DFT results

Within r2SCAN, hexagonal TaCo6Si6 (space group P6/mmm, hexagonal) is found to have a calculated band gap of 0.00 eV.
Within r²SCAN+SOC, rhombohedral Ag3Cu4(11-20) (space group R-3m, rhombohedral) (6.8 Å film) is found to have a calculated band gap of 0.00 eV.
monoclinic Ba4CoNi3Ga8 (space group Cm, monoclinic) was studied in HISS, where its calculated band gap equals 0.00 eV.
monoclinic AuAgGe4P4 (space group P2/c, monoclinic) was studied in BEEF-vdW, where its calculated band gap equals 0.00 eV.
The (100) surface of Fe2TlSe2 (space group I4/mmm) (5.4 Å film) was studied in PBEsol+DMFT, where its calculated band gap equals 0.00 eV.
Within LDA, tetragonal Zr4CoPt(101) (space group P4/mcc, tetragonal) (4.1 Å film) is found to have a calculated band gap of 0.00 eV.
Within PBEsol, rhombohedral Pb2CdSnSe4 (space group R3m, rhombohedral) (remark: doubtful: the gap is so narrow that the bands may be crossed or inverted) is found to have a calculated band gap of 0.13 eV.
Within MS0, tetragonal Nb2Ru3Al (space group P4/mmm, tetragonal) is found to have a calculated band gap of 0.00 eV.
tetragonal Ca3PClBr2 (space group P4/mmm, tetragonal) was studied in r²SCAN-L, where its calculated band gap equals 1.89 eV.
Within HSE06, tetragonal TaNb2Mo3(110) (space group P4/mmm, tetragonal) (4.5 Å film) is found to have a calculated band gap of 0.00 eV.
The (001) surface of BaCuAs (space group P213) (9.9 Å film) was studied in HSE06, where its calculated band gap equals 1.44 eV.
rhombohedral Ta3V3Rh2 (space group R32, rhombohedral) was studied in HSE06, where its calculated band gap equals 0.00 eV.
The (100) surface of WRhNi6 (space group I4/mmm) (9.1 Å film) was studied in HISS, where its calculated band gap equals 0.00 eV.
tetragonal ordered TiIn0.8Al0.2(110) (space group P4/mmm, tetragonal) (8.3 Å film) was studied in HSE06, where its calculated band gap equals 0.00 eV.
Within HSEsol, hexagonal Hf2V3Fe(10-10) (space group P63/mmc, hexagonal) (13.3 Å film) is found to have a calculated band gap of 0.00 eV.
Within HSE06, a (001)-oriented film of CaPdIn2 (about 8 Å thick, with Al for the outermost In) is found to have a calculated band gap of 0.00 eV.